Computed values

Crystal; Space group; System; Theory; Remark; Result
rhombohedral nickel(II) sulfide; -; -; SCAN; -; density of states within about 0.2 eV of the Fermi energy 0.422 states/eV per atom
ordered In₀.₈Ga₀.₂Sb₀.₂As₀.₈; I4mm; -; DFT-PBE; -; ΔE_f 0.01 eV/atom
K₄SnTe₄; P-43m; -; DFT-PBE; -; cell volume per atom 42.8 Å^3/atom
Ta4RuS8; P-3m1; -; PBE+D3(BJ); -; density of states within about 0.4 eV of the Fermi energy 0.492 states/eV per atom
SnSi3Ge4; P-4m2; -; DFT-r2SCAN; -; lowest ω_opt(Γ) (< 0 if imaginary) 62.42 cm-1
InAl₂PAs₂; Imm2; -; PBE+D4; doubtful: it includes the strain energy of another functional's geometry; ΔE_f -0.36 eV/atom
Hf₂ZrNbO₈; Amm2; +1.5% strain applied along the [100] axis; DFT-PBEsol; -; "longest Zr–X distance (X = first-shell neighbor) 2.355 angstrom; mean lateral strain ε_lat -0.500 %"
Mn₃Ge; Pm-3m; -; PET-OMat-S (machine-learned potential); without LO-TO splitting; highest optical phonon frequency at Γ 306 cm-1